Calculated properties

When an O atom (bonded to 2 In, 1 Ga and 1 Zn; to 1 In, 1 Ga and 1 Zn without the defect; 3.71 Å from the defect) at an O vacancy (charge 0; the missing O was bonded to 2 In and 1 Zn; nearest metals In at 1.6 Å, In at 2.3 Å, Ga at 2.8 Å, Zn at 2.9 Å and Ga at 3.4 Å) in a-InGaZnO (In:Ga:Zn = 3:2:1) is calculated with r2SCAN (remark: such values missed their lab check; a learned potential made the glass), the ¹⁷O QCC (C_Q) is 3.74 MHz and the quadrupolar asymmetry parameter η_Q is 0.47.
When the reaction [C4H10O3P]* + Mo(CO)6 → [C4H10O3P]Mo(CO)5* + CO at a full inhibitor layer of butylphosphonic acid (bound by BuPO3H2 + OH* → PC4H10O3* + H2O; 5.4 per nm²) on amorphous Al₂O₃ film surface with an areal OH density of 7.2/nm² (1.11 nm² cell, gas at 10 Pa) is calculated with transition-state theory on optB88-vdW//r2SCAN+rVV10 (remark: not checked against measurements; a higher saddle may lie on the way; from a constrained structure, not a true saddle; one patch of a glass that a learned potential made; the constraint may raise the top; the reference layer relaxed to a lower form; the slab has a lower form; with estimated vibrations), the log10 of the net rate per site in s⁻¹ at 150 °C, ignoring competing reactions is -21.4, the log10 of the net rate per site in s⁻¹ at 250 °C, ignoring competing reactions is -17.4 and the log10 of the net rate per site in s⁻¹ at 350 °C, ignoring competing reactions is -14.6.